ZrCuAl2 [Cmcm] by r2SCAN => density of electronic states g(E) within roughly 0.2 eV on either side of the Fermi level 0.641 states/eV per atom
cubic Sr$_3$CaAu [Pm-3m, cubic] by WC+SOC => density of electronic states g(E) within roughly 0.2 eV on either side of the Fermi level 0.818 states/eV per atom
Nb4Mn [I4/m] by LDA => density of electronic states g(E) within roughly 0.2 eV on either side of the Fermi level 0.912 states/eV per atom
orthorhombic W$_5$Pt [Cmmm, orthorhombic] by BEEF-vdW => density of electronic states g(E) within roughly 0.2 eV on either side of the Fermi level 0.907 states/eV per atom
tetragonal RuRh$_3$ [I4/mmm, tetragonal] by LDA => density of electronic states g(E) within roughly 0.2 eV on either side of the Fermi level 1.152 states/eV per atom, Fermi velocity averaged over the Fermi surface 5.058 10⁵ m/s
tetragonal Ti$_4$Mo [I4/m, tetragonal] by HSE06 => density of electronic states g(E) within roughly 0.2 eV on either side of the Fermi level 1.112 states/eV per atom
trigonal Re$_3$Se$_4$Te$_2$ [P-3m1, trigonal] by HSE06 => density of electronic states g(E) within roughly 0.2 eV on either side of the Fermi level 0.606 states/eV per atom
Ta4W3 [P6/mmm] by r2SCAN => density of electronic states g(E) within roughly 0.2 eV on either side of the Fermi level 0.769 states/eV per atom
hexagonal NiIr$_5$ [P-6m2, hexagonal] by r2SCAN => density of electronic states g(E) within roughly 0.2 eV on either side of the Fermi level 1.223 states/eV per atom, free-carrier plasma energy averaged over all directions 6.954 eV, bare in-plane plasma frequency ω$_p$,ab 7.299 eV, Drude plasma frequency for light polarized along c 6.208 eV, product of resistivity and electron mean free path, averaged over directions 5.564 10⁻¹⁶ Ω m², bulk resistivity × MFP, basal plane 5.166 10⁻¹⁶ Ω m²
tetragonal Ti$_2$Ni [I4/mmm, tetragonal], +2.4% (001) biaxial strain, out-of-plane dimension fixed by PBEsol => density of electronic states g(E) within roughly 0.2 eV on either side of the Fermi level 0.784 states/eV per atom, Fermi velocity averaged over the Fermi surface 3.333 10⁵ m/s, elastic strain energy 14.96 meV atom⁻¹, average in-plane stress (σ$_{xx}$ + σ$_{yy}$)/2 (tensile > 0) 7.480 GPa
orthorhombic SrCaRh$_4$Sn$_4$ [Cmmm, orthorhombic] by LDA => density of electronic states g(E) within roughly 0.2 eV on either side of the Fermi level 0.425 states/eV per atom
Cu3AuAl4 [P4/mmm] by HISS+SOC => density of electronic states g(E) within roughly 0.2 eV on either side of the Fermi level 0.232 states/eV per atom
monoclinic WNb$_5$ [C2/m, monoclinic] by WC => density of electronic states g(E) within roughly 0.2 eV on either side of the Fermi level 1.221 states/eV per atom
hexagonal NbB$_2$, +1.6% (10-10) biaxial strain, out-of-plane dimension fixed by HSE06 => density of electronic states g(E) within roughly 0.2 eV on either side of the Fermi level 0.295 states/eV per atom, Fermi velocity averaged over the Fermi surface 9.566 10⁵ m/s, elastic strain energy 10.56 meV atom⁻¹, average in-plane stress (σ$_{xx}$ + σ$_{yy}$)/2 (tensile > 0) 11.24 GPa
Zr4AuGe [I422] by PBEsol => density of electronic states g(E) within roughly 0.2 eV on either side of the Fermi level 1.134 states/eV per atom, modulus of rigidity (Hill average) 43.12 GPa, E$_{VRH}$ 116.3 GPa, single-crystal elastic constant C11 177.7 GPa, single-crystal elastic constant C12 110.0 GPa, single-crystal elastic constant C13 105.0 GPa
cubic RuCu$_7$ [Fm-3m, cubic] by r2SCAN => density of electronic states g(E) within roughly 0.2 eV on either side of the Fermi level 0.633 states/eV per atom